{"compound": "β-MoB", "space_group": "Cmcm", "system": "(100) surface, 9.4 Å film", "method": "AM05", "work function [eV]": 4.07}
{"compound": "FeCo₄Pt₅(110) surface", "space_group": "Pmmm", "system": "8.6 Å thick film", "method": "HSE06", "magnetic moment [μB per atom]": 1.41}
{"compound": "Ba6Ni2SiO7", "space_group": "P1", "system": "middle pair", "method": "HSE06", "shortest distance between the two Si atoms [Å]": 2.177}
{"compound": "ordered Hf₀.₈Zr₀.₂S₂", "space_group": "P3̄m1", "method": "vdW-DF-C09", "calculated widest gap near the Fermi level [eV]": 0.849, "calculated gap between filled and empty levels [eV]": 0.849}
{"compound": "Ba₂Ag₆As₅", "space_group": "I4/mmm", "method": "SevenNet-l3i5 (machine-learned potential)", "shear modulus (Hill average) [GPa]": 15.66, "Young's modulus (Hill average) [GPa]": 43.20, "elastic constant C11 [GPa]": 87.99, "elastic constant C12 [GPa]": 35.73, "elastic constant C13 [GPa]": 52.61, "elastic constant C33 [GPa]": 80.10}
{"compound": "Li₂SrCaMg₂Si₂N₆", "space_group": "C2", "method": "r2SCAN", "hole mass (harmonic mean over directions) [m_e]": 1.414, "energy of mixing from LiCaMgSiN3 and LiSrMgSiN3 in the C2/m structure [meV/atom]": 2.623}
{"compound": "MgHgSe2", "space_group": "P1", "method": "DSH", "calculated widest gap near the Fermi level [eV]": 2.103, "calculated gap between filled and empty levels [eV]": 2.103}
{"compound": "ordered In₀.₄Al₀.₆Sb", "space_group": "I4̄m2", "method": "HISS", "remark": "doubtful", "electron effective mass [electron masses]": 0.09}
{"compound": "Hf₆GaSb₂", "space_group": "P6̄2m", "method": "HSE06", "density of states within about 0.4 eV of the Fermi level [states/eV per atom]": 0.282}
{"compound": "Ba₂Y₂Ge₂O", "space_group": "I4/mmm", "system": "S substitutional on O (S_O), 1 in every 5 substituted", "method": "r2SCAN", "remark": "doubtful", "substitution energy [eV]": 2.82}
{"compound": "CdHg₅S₃Se₃", "space_group": "Cm", "method": "r2SCAN", "mean distance from Hg to its 4 nearest neighbours [Å]": 2.625, "mean distance from Cd to its 4 nearest neighbours [Å]": 2.616}
{"compound": "VIrCoAl", "space_group": "F4̄3m", "method": "r2SCAN", "density of states within about 0.4 eV of the Fermi level [states/eV per atom]": 0.388, "largest spin moment on one atom [μB]": 1.582}
{"compound": "Sr4Cu4Sb3As", "space_group": "I4mm", "method": "HSE06", "remark": "doubtful: it includes the strain energy of another functional's geometry", "energy of mixing from SrCuAs and SrCuSb in the P4/nmm structure [meV/atom]": 7.892}
{"compound": "SrLaSi₃", "space_group": "Cmcm", "system": "neutral interstitial Si (Siᵢ), relative to the pure elements, supercell of 30 atoms", "method": "PBEsol", "formation energy [eV]": 2.38}
{"compound": "ZrSHCl", "space_group": "R3m", "system": "neutral S-site vacancy (V_S), relative to the pure elements, supercell of 28 atoms", "method": "PET-OMat-S+D3(BJ) (machine-learned potential)", "formation energy [eV]": 3.34}
{"compound": "InNbO4", "space_group": "P2/c", "system": "Ni substituting for In, 1 in 4", "method": "vdW-DF-cx", "remark": "doubtful: it includes the strain energy of another functional's geometry", "substitution energy [eV]": 3.44}